Simulation summary

crystal  symmetry  case  theory  result
Sr3PCl3  Pm-3m, #221  -  DFT (PBEsol)  electron effective mass 0.41 mₑ
ordered Ge1.5Si1.5N4  Cc, #9  shear strain of +4.5% between the [010] and [001] directions  HSE06+D3(BJ)  theoretical lowest direct band-gap energy E_dir 4.957 eV